First-principles data

WV₄C₄O (R-3m, no. 166) was studied in DFT (r2SCAN), where its bulk modulus equals 302 GPa.
Al₅In₃As₃Sb₅ (R3m, no. 160) was studied in DFT (r2SCAN), where its bulk modulus equals 55 GPa.